DFT results

## Mo3P (space group C2), As substituting for P, 1 in 8
r2SCAN results
energy of substitution: 1.34 eV

## tetragonal Cd3SnSe4 (space group I-42m), (100) face, 9.4 Å slab
r²SCAN+D3(BJ) results
IP: 5.39 eV

## tetragonal SrPtZn (space group P4/nmm), (100) face, 4.3 Å slab
r2SCAN results
electronic density of states near the Fermi level (within about 0.2 eV): 0.327 states/eV per atom

## AuPb3 (space group I-42m), (101) surface, 8.0 Å film
HSE12s results
calculated energy band gap: 0.00 eV
experiment: bulk AuPb3 (tetragonal, I-42m): band gap 0 eV (a metal, no gap)

## trigonal ZrTa2SiC4 (space group P3m1), (11-20) face, 6.7 Å slab
r2SCAN results
IP: 3.91 eV

## monoclinic ordered Al0.25In0.5Ga0.25Te0.25Se0.25S0.5 (space group Pm)
PET-OMAD-S+D3(BJ) (machine-learned potential) results
mean atomic volume: 22.2 Å³ per atom

## tetragonal TaPd (space group P4/nmm), Pt replacing Pd, 1 of 16 replaced
SevenNet-l3i5 (machine-learned potential) results
energy of substitution: -0.39 eV

## HfTi2Al4 (space group I4/mmm), (101) surface, 12.4 Å film
HSE06 results
E_vac − EF: 4.51 eV